When tetragonal calcium hafnate [I4/mcm, tetragonal] is calculated with r²SCAN shifted to the HSE06 gap, the refractive index at 589 nm (E ⊥ c) is 1.98 and the refractive index n in the crystallographic c direction at λ = 589 nm is 2.01.
We ran r²SCAN shifted to the HSE06 gap on tetragonal LiAuGa₂Se₄ [I-4, tetragonal] and found that its refractive index at 589 nm (E ⊥ c) is 3.04 and its refractive index n in the crystallographic c direction at λ = 589 nm is 2.95.
We ran r²SCAN+rVV10 shifted to the HSE06 gap on monoclinic Sb₄O₅F₂ [P2₁/c, monoclinic] and found that its refractive index at 589 nm in a direction 32° from the a axis is 2.03, its refractive index at 589 nm for light polarized along b is 2.03 and its refractive index (589 nm, 37° from c) is 2.15.
When triclinic C₂₆H₆F₁₀N₂ [P-1, triclinic] is calculated with r²SCAN+rVV10 shifted to the HSE06 gap, the real part of the refractive index at 589 nm with the electric field 38° off the b axis is 1.46, the refractive index at 589 nm in a direction 32° from the a axis is 1.97 and the refractive index (589 nm, 16° from c) is 2.52.
When UTiNb2O10 [Fddd] is calculated with r²SCAN shifted to the HSE06 gap, the refractive index along the a axis at 589 nm is 2.15, the refractive index at 589 nm for light polarized along b is 2.17 and the refractive index n in the crystallographic c direction at λ = 589 nm is 2.16.
When tetragonal MnSn₄Se₅ [I4, tetragonal] is calculated with r²SCAN+rVV10 shifted to the HSE06 gap, the refractive index at 589 nm (E ⊥ c) is 5.48 and the refractive index n in the crystallographic c direction at λ = 589 nm is 5.43.
We ran r²SCAN shifted to the HSE06 gap on Li2CeCu2S4 [C2/m] and found that its refractive index at 589 nm in a direction 26° from the a axis is 2.77, its refractive index at 589 nm for light polarized along b is 3.00 and its refractive index (589 nm, 57° from c) is 3.84.
When trigonal magnesium carbonate [P321, trigonal] is calculated with r²SCAN shifted to the HSE06 gap, the refractive index at 589 nm (E ⊥ c) is 1.71 and the refractive index n in the crystallographic c direction at λ = 589 nm is 1.51. As measured, MgCO3 (magnesite, R-3c) has a refractive index of 1.7 (at 589 nm, in the basal plane) and a refractive index of 1.509 (at 589 nm, along c, pure).